First-principles data

cubic InAs (100) on cubic GaSb (100), lattice match 2 by r2SCAN+rVV10 with HSE06 band edges => valence band discontinuity ΔEv (positive if higher in the film) -0.57 eV; vs measured: the interface of GaSb with InAs: valence band offset = 0.51 eV (in size, InAs grown on GaSb)
tetragonal BaWO4 (001) on orthorhombic LaInO3 (100) by r2SCAN+rVV10 with HSE06 band edges => valence band discontinuity ΔEv (positive if higher in the film) -1.47 eV, conduction band discontinuity ΔEc (positive if higher in the film) 0.39 eV
orthorhombic PdP2O6 (210) on rhombohedral Zn2SiO4 (21-31) by r2SCAN+rVV10 with HSE06 band edges => valence band discontinuity ΔEv (positive if higher in the film) -0.07 eV, conduction band discontinuity ΔEc (positive if higher in the film) -0.97 eV
P63/mmc GaS(0001) on Fm-3m ScN(100) by r2SCAN+rVV10 with HSE06 band edges => valence band discontinuity ΔEv (positive if higher in the film) -1.78 eV, conduction band discontinuity ΔEc (positive if higher in the film) -0.43 eV